Calculated properties

ordered Zr0.5Ti0.5N (space group P3m1) / DFT-LDA / near-Fermi-level density of states (DOS, window half-width ≈ 0.4 eV): 0.364 states/eV per atom